{"compound": "SnMoTi2", "space_group": "P4/mmm", "method": "r2SCAN", "absorptive part of the interband relative permittivity at 0.5 eV": 38, "absorptive part of the interband relative permittivity at 0.75 eV": 32, "absorptive part of the interband relative permittivity at 1 eV": 29, "absorptive part of the interband relative permittivity at 1.25 eV": 26, "absorptive part of the interband relative permittivity at 1.5 eV": 27, "absorptive part of the interband relative permittivity at 2 eV": 32}
{"compound": "WIn2BiO8", "space_group": "Cmmm", "method": "r2SCAN", "elastic constant C44 [GPa]": 64.4, "elastic constant C55 [GPa]": 75.8, "elastic constant C66 [GPa]": 28.4}
{"compound": "SrEuCN2Br2", "space_group": "Cm", "method": "r2SCAN", "N 2p electron count per atom (filled states)": 4.0, "N 2p-band center vs. VBM (occupied states) [eV]": -5.71, "Br 4p electron count per atom (filled states)": 5.6, "Br 4p-band center vs. VBM (occupied states) [eV]": -5.07}
{"compound": "C2H10Co2F4N2O6P2", "space_group": "C2/c", "method": "HSE06", "computed smallest direct gap [eV]": 4.90}
{"compound": "AlNbTiC", "space_group": "P6_3mc", "method": "r2SCAN", "mean Ti Bader volume [Å³]": 10.0, "mean Nb Bader volume [Å³]": 14.6, "mean Al Bader volume [Å³]": 20.2, "mean C Bader volume [Å³]": 11.9}
{"compound": "Ba4PHS2", "space_group": "Imma", "method": "r2SCAN+rVV10", "energy separation ΔE to the next valence band [eV]": 0.22}
{"compound": "NiAs-type nickel polonide", "method": "r2SCAN", "modulus of elasticity in shear [GPa]": 33.1, "modulus of elasticity [GPa]": 89.0, "Poisson ratio (ν)": 0.35, "density ρ [g/cc]": 11, "hydrostatic bulk modulus [GPa]": 95.4, "elastic anisotropy (universal index)": 0.03}
{"compound": "PuBaLiTe3", "space_group": "Cmcm", "method": "r2SCAN+rVV10 shifted to the HSE06 gap", "computed E_onset − Eg [eV]": 0.62, "threshold energy for direct absorption of 10 per micrometer [eV]": 2.96, "direct optical absorption coefficient α at λ = 589 nm [per μm]": 0.014, "limiting efficiency of a 0.5-micrometre-thick solar cell based on the direct absorption spectrum [%]": 10.9}
{"compound": "TaS4At", "space_group": "P-1", "method": "r2SCAN+rVV10", "nearest-neighbour S–S distance [Å]": 2.11, "minimum Ta–S interatomic distance [Å]": 2.50, "nearest-neighbour At–At distance [Å]": 3.18}
{"compound": "AgZn2", "space_group": "C2/m", "method": "r2SCAN", "absorptive part of the interband relative permittivity at 0.5 eV": 67, "absorptive part of the interband relative permittivity at 0.75 eV": 27, "absorptive part of the interband relative permittivity at 1 eV": 13, "absorptive part of the interband relative permittivity at 1.25 eV": 13, "absorptive part of the interband relative permittivity at 1.5 eV": 11, "absorptive part of the interband relative permittivity at 2 eV": 17}
{"compound": "ZnAuY2", "space_group": "P4/mmm", "method": "r2SCAN", "average net Bader charge per Y atom [e]": 1.61, "average net Bader charge per Au atom [e]": -1.84, "average net Bader charge per Zn atom [e]": -1.38}
{"compound": "InAuNb6", "space_group": "Pm-3", "method": "r2SCAN", "Vzz(Nb) [×10²¹ V/m²]": 8.13, "EFG asymmetry parameter η at the Nb site": 0.36, "Nb quadrupolar coupling magnitude [MHz]": 62.9, "highest pure quadrupole resonance frequency of niobium [MHz]": 10.4, "Vzz(Au) [×10²¹ V/m²]": 0.00, "Vzz(In) [×10²¹ V/m²]": 0.00}